r2SCAN+rVV10 predicts that Lu3Se4 (No. 12) has a transport spin polarization (negative if minority spins dominate) of 0.00 %, an rms group velocity of electrons at the Fermi energy of 6.95 10⁵ m/s, a lowest Drude plasma frequency in any crystal direction of 3.17 eV, an electron mean free path–resistivity product λρ_0 of 28.0 10⁻¹⁶ Ω m², a product of bulk resistivity and mean free path along the most favourable axis of 21.9 10⁻¹⁶ Ω m² and a highest ρλ among the transport axes of 34.4 10⁻¹⁶ Ω m².